DFT results

## Ba<sub>2</sub>SnTe<sub>3</sub> (11-20) surface (space group P-3m1), 4.8 Å film
HSE06 results
theoretical lowest direct bandgap: 2.322 eV